{"compound": "clean (10-10) facet of Ru", "system": "reaction Hf(NMe2)4 → C8H23HfN4* + H* (by C-H scission; Hf(NMe2)4 = tetrakis(dimethylamido)hafnium) at a full inhibitor layer of aniline (bound by aniline → C6H6N* + ½ H2; 3.3 per nm²), less one molecule per cell,, 0.92 nm² supercell, gas pressure 10 Pa", "method": "transition-state theory on rev-vdW-DF2//r2SCAN+rVV10", "remark": "not checked against measurements; crowded by its periodic images; its electronic state is in doubt; r2SCAN+rVV10's magnetism here may be an artefact; with estimated vibrations", "Arrhenius activation energy for reaction from the adsorbed state (250 °C) [eV]": 0.64, "log10(k/s⁻¹) from the adsorbed state at 250 °C": 2.2}
{"compound": "amorphous SiO2 with 4.1 OH/nm²", "system": "reaction O-H* + Ir(MeCp)(chd) → O-Ir(chd)* + MeCpH (Ir(MeCp)(chd) = (1,3-cyclohexadiene)(methylcyclopentadienyl)iridium), 1.45 nm² supercell, gas pressure 10 Pa", "method": "transition-state theory on rev-vdW-DF2//r2SCAN+rVV10", "remark": "not checked against measurements; one patch of a glass that a learned potential made; the slab has a lower form", "Arrhenius activation energy of the gaseous product's desorption step, 250 °C [eV]": 1.29, "log10 of the rate coefficient for desorption of the gaseous product in s⁻¹ at 250 °C": 6.3}
{"compound": "clean TiN(100)", "system": "reaction [C6H4N3]* + Mo(CO)6 → [C6H4N3]Mo(CO)5* + CO at a full inhibitor layer of benzotriazole (bound by benzotriazole → C6H4N3* + ½ H2; 5.0 per nm²), simulation cell cross-section 1.78 nm²", "method": "r2SCAN+rVV10", "remark": "not checked against measurements; from a constrained structure, not a true saddle", "ΔE_TS (vs. separated reactants) [eV]": 6.03, "transition-state energy relative to the adsorbed state [eV]": 6.43}
{"compound": "amorphous Si3N4 with 4.3 NH2 and 4.3 NH per nm²", "system": "tetrakis(dimethylamido)hafnium adsorbed on a full inhibitor layer of 1,2-ethanedithiol (bound by ethanedithiol + NH2* → C2H5S2* + NH3; 3.4 per nm²), less one molecule per cell,, 1.16 nm² cell", "method": "ωB97M-V//r2SCAN+rVV10", "remark": "not checked against measurements; one patch of a glass that a learned potential made; the reference layer relaxed to a lower form; the slab has a lower form", "molecular adsorption energy (negative if bound) [eV]": -1.10}
{"compound": "clean (110) facet of W", "system": "(cyclopentadienyl)tris(dimethylamido)hafnium adsorbed on a full inhibitor layer of butyltrihydroxysilane (bound by Si(nBu)(OH)3 → SiC4H11O3* + ½ H2; 5.4 per nm²), less one molecule per cell,, simulation cell cross-section 1.48 nm²", "method": "rev-vdW-DF2//r2SCAN+rVV10", "remark": "not checked against measurements; the reference layer relaxed to a lower form", "molecular adsorption energy (negative if bound) [eV]": -0.67}
{"compound": "H-terminated Si0.5Ge0.5(100)-(2×1) (one H per dimer atom)", "system": "reaction Si-H* + SiH3Cl → Si-Cl* + SiH4, simulation cell cross-section 1.22 nm²", "method": "rev-vdW-DF2//r2SCAN+rVV10", "remark": "not checked against measurements; one random arrangement of the alloy", "reaction energy from the separated reactants to the adsorbed products [eV]": -0.26, "reaction energy to the fully separated products, referenced to the separated reactants [eV]": -0.11, "by-product desorption energy [eV]": 0.15}
{"compound": "disordered RuO2 adlayer on Ru(0001) with surface OH coverage of 3.8 per nm² (model of native RuOx on Ru)", "system": "pentakis(dimethylamido)tantalum adsorbed, 1.57 nm² supercell, gas pressure 10 Pa", "method": "transition-state theory on optB88-vdW//r2SCAN+rVV10", "remark": "not checked against measurements; its electronic state is in doubt; one patch of a glass that a learned potential made", "log10 of the equilibrium fractional coverage of the molecular (non-dissociated) precursor state at 250 °C, ignoring its reactions": 0.0}
{"compound": "hydroxylated hexagonal La2O3(0001) (10.0 OH/nm²)", "system": "reaction Ru(tmm)(CO)3 → RuC7H6O3* (in which the surface's O-H bond parts; Ru(tmm)(CO)3 = tricarbonyl(trimethylenemethane)ruthenium), 1.20 nm² supercell, gas pressure 10 Pa", "method": "transition-state theory on r2SCAN+rVV10", "remark": "this method missed its lab check on sticking probabilities; includes a rearrangement of the surface; the product can fall back, so it assumes a further step that takes 1 s; the slab has a lower form; the surface has many forms, and lower ones may exist", "log10 of the site-normalised net rate (s⁻¹) at 150 °C, parallel reactions not considered": -0.5, "log10 of the site-normalised net rate (s⁻¹) at 250 °C, parallel reactions not considered": -3.3, "log10 of the site-normalised net rate (s⁻¹) at 350 °C, parallel reactions not considered": -5.2, "log10 of the site-normalised net rate (s⁻¹) at 450 °C, parallel reactions not considered": -6.5}